Formula, Space group, Case, Functional, Result
GeSb₂Te₄, -, "silicon incorporated on the antimony sublattice (site 2 of 2) in a sheet, 12.5% Si", PBEsol, height between the outermost atoms 10.95 Å; mean distance from the doped site to its 6 nearest neighbours 2.867 Å; change in area per atom -1.673 %
GaIn₂Se₄, -, "neutral indium vacancy (4-fold site) in a sheet, 28-atom cell", PBEsol, height between the outermost atoms 9.885 Å; mean outward shift of the defect site's first shell of neighbours -0.425 Å; largest shift of a host atom 0.681 Å
HfSeTe, -, "neutral Te vacancy in a sheet, 48-atom cell", PBEsol, height between the outermost atoms 3.503 Å; mean outward shift of the defect site's first shell of neighbours 0.350 Å; largest shift of a host atom 0.351 Å
paralaurionite (HPbOCl), -, "two-dimensional structure, 1 layer", rev-vdW-DF2, height between the outermost atoms 3.985 Å; lattice constant a 4.059 Å; lattice constant b 10.54 Å
In₄TeSeS₂, -, "neutral antisite tellurium on the sulfur sublattice (site 1 of 2) in a sheet, 32-atom cell", PBE, height between the outermost atoms 5.922 Å; mean outward shift of the defect site's first shell of neighbours 0.075 Å; largest shift of a host atom 0.105 Å
WSe2, -, "neutral W vacancy in a sheet, 36-atom cell", PBE, height between the outermost atoms 3.386 Å; mean outward shift of the defect site's first shell of neighbours 0.008 Å; largest shift of a host atom 0.067 Å
SnPtTeSSe2, -, "neutral Te vacancy in a sheet, 36-atom cell", PBEsol, height between the outermost atoms 3.123 Å; mean outward shift of the defect site's first shell of neighbours 0.102 Å; largest shift of a host atom 0.267 Å
H₂P₂ZrO₆, P3̄m1, "two-dimensional structure, 1 layer", PBE+D3(BJ), height between the outermost atoms 6.104 Å; lattice constant a 5.478 Å
BaHCl, -, "(100)-oriented film, about 9 Å thick, with Pb for the outermost Ba", PBEsol, height between the outermost atoms 6.479 Å; distance from a replaced site to the nearest atom of the rest of the film 1.984 Å
Ga₄TeSeS₂, -, "neutral antisite tellurium on the selenium sublattice in a sheet, 32-atom cell", r²SCAN, height between the outermost atoms 4.864 Å; mean outward shift of the defect site's first shell of neighbours 0.051 Å; largest shift of a host atom 0.071 Å
Bi2Sb2SeTe5, -, "neutral Bi vacancy (next to 2 Se and 4 Te) in a sheet, 20-atom cell", PBEsol, height between the outermost atoms 7.454 Å; mean outward shift of the defect site's first shell of neighbours -0.295 Å; largest shift of a host atom 1.841 Å
GeGa₂Te₄, -, "neutral tellurium vacancy (next to 6 Ga) in a sheet, 28-atom cell", PBEsol, height between the outermost atoms 10.45 Å; mean outward shift of the defect site's first shell of neighbours 0.153 Å; largest shift of a host atom 0.290 Å